Simulation summary

crystal, case, functional, remark, energy change on moving the solute from its most stable bulk Rh site to the most stable segregation site (negative if bound) [eV]
Ru at the Σ5 (001) twist grain boundary in fcc Rh, 1.38 solute atoms per nm², RPBE, the same calculation in r2SCAN missed its lab check, -0.07